First-principles data

We ran HSE06 hybrid DFT on a neutral O vacancy (1-fold site) in KPuCO5 (P63/mmc) (48-atom cell) (remark: doubtful) and found that its calculated largest energy gap near the Fermi level is 1.691 eV. We ran DFT (PBEsol) on Te substituting for Se in a sheet of HfSe2 (1 in 32) and found that its E_vac − E_CBM is 5.0 eV. When the (100) surface plane of SnMgCs₂Te₄ (I4̄2m) (film thickness 13.6 Å) is calculated with LAK (remark: doubtful: it includes the strain energy of another functional's geometry), the surface energy γ is 0.2 J m⁻². When MnTaTe₂ (P2₁/c) is calculated with rVV10 (remark: without LO-TO splitting), the highest phonon wavenumber at q = 0 (without LO–TO splitting) is 309 1/cm.